Simulation summary

- AuPt2Zn in I-4m2, tetragonal, -2% equibiaxial strain in (001): r2SCAN+D3(BJ) DOS within ~0.2 eV of E_F 0.599 states/eV per atom, mean carrier speed at the Fermi energy 4.410 10⁵ m/s, strain energy 5.878 meV atom⁻¹, half-trace of the in-plane stress tensor (compression negative) -3.371 GPa